At the optB88-vdW//rev-vdW-DF2 level, atomic oxygen adsorbed as a layer on Rh(100) (periodic surface cell of 1.16 square nanometres) (remark: the surface itself rearranges; may be far too high, as forms that rebuild the surface were set aside) shows an E_form per adsorbate (mean, 13.8 nm⁻², O2(g) reference) of -1.57 eV, an E_form per adsorbate (mean, 16.3 nm⁻², O2(g) reference) of -1.41 eV and an E_form per adsorbate (mean, 17.2 nm⁻², O2(g) reference) of -1.29 eV.